We ran SevenNet-0 (machine-learned potential) on Hf5CuSn3 in P63/mcm (-1% biaxial strain in the (0001) plane) and found that its volume per atom is 20.4 A^3/atom.
We ran PET-OMat-S (machine-learned potential) on MnPtPdNi in Pmmm and found that its volume per atom is 13.9 A^3/atom.